| Compound | Space group | Case | Method | Remark | Result |
|---|---|---|---|---|---|
| Ir₅NbTa₃ | Imm2 | - | MACE-MPA-0 (machine-learned potential) | - | transverse speed of sound in a polycrystal 2.350 km/s; elastic Debye temperature 312.5 K |
| Mg₂Sn₅(100) surface | P4/mbm | 5.2 Å thick | DFT-PBEsol | - | surface energy 0.6 J/m² |
| GaIn₅P₄Sb₂ | Cm | Al_In center (site 2 of 5), 1-in-15 replacement | hybrid DFT (HSE06) | - | computed widest gap near the Fermi level 0.405 eV; computed gap between filled and empty levels 0.405 eV |
| Au₂CuMg₃Y₃ | P6̄2m | - | PET-OMAD-S (machine-learned potential) | - | volume 22 Å³ per atom |
| SSb₄Se₇Si | R3m | - | DFT (r2SCAN) | - | volume 29 Å³ per atom |
| titanium diboride (TiB₂) | P3̄m1 | Zr_Ti center, 1-in-18 replacement | hybrid DFT (HSE06) | - | density of states within about 0.4 eV of the Fermi level 0.108 states/eV per atom |
| Ag₃AuTa₈ | P1 | - | EAM (force field) | doubtful: it relaxed to a cell whose proportions differ from the given one's by over 8% | transverse speed of sound in a polycrystal 1.841 km/s; elastic Debye temperature 234.0 K |
| CoFeTa₄ | I422 | Hᵢ[0] center, calculated in a cell of 24 atoms | DFT-PBEsol | - | density of states within about 0.4 eV of the Fermi level 0.983 states/eV per atom |
| TiRuP | P-62m | (10-10) surface, 5.4 Å film | DFT-PBEsol | - | work function 4.1 eV |
| CoPtZn₂(110) surface | Fm3̄m | 10.4 Å thick | DFT-PBEsol | doubtful | surface energy 1.8 J/m² |
| Ru4IrNiAl4 | P4mm | (110) surface, 6.2 Å film | DFT (r2SCAN) | - | work function 4.9 eV |
| BaO₆PbTi₂ | Amm2 | V_Ti[0] center, 30-atom simulation cell, with respect to the elemental phases | DFT (r2SCAN) | - | formation energy 13.6 eV |
| Ga₂Ir₃Mg₃Zn | P6̄2m | Pt_Ir center, 1-in-9 replacement | DFT (r2SCAN) | - | substitution energy -0.5 eV |
| ordered MgIn₀.₈Ga₀.₂ | P4/mmm | V_Ga[0] center, 40-atom simulation cell, with respect to the elemental phases | r²SCAN+D3(BJ)-ATM | doubtful: it includes the strain energy of another functional's geometry | formation energy 0.8 eV |
| CaPd2Sn | P63/mmc | - | DFT-PBEsol | - | density of states within about 0.2 eV of the Fermi level 0.570 states/eV per atom; shear modulus (Hill average) 34.72 GPa; Young's modulus (Hill average) 90.07 GPa; elastic constant C11 157.0 GPa; elastic constant C12 80.52 GPa; elastic constant C13 41.29 GPa |
| TaTi₂Zn | P4/mmm | - | OFR2 | - | density of states within about 0.2 eV of the Fermi level 1.344 states/eV per atom; mean Fermi velocity 2.743 10⁵ m/s |